1. Ta (Im-3m), randomly placed Rh atoms on Ta sites, 12.0 per 100 lattice sites: PBEsol typical Rh–Rh nearest-neighbor distance 3.06 angstrom, typical nearest-neighbor distance from Rh to Ta 2.73 angstrom, typical Ta–Ta nearest-neighbor distance 2.78 angstrom